DFT results

We ran r²SCAN with semicore states on an O atom (bonded to 2 In and 1 Ga at 1.81 to 2.12 Å) in low-density a-InGaZnO4 (ρ = 5.24 g/cm³) (defect-free, melt-quenched sample 8) (remark: such values missed their lab check; a learned potential made the glass) and found that its quadrupole coupling C_Q of ¹⁷O is 5.50 MHz.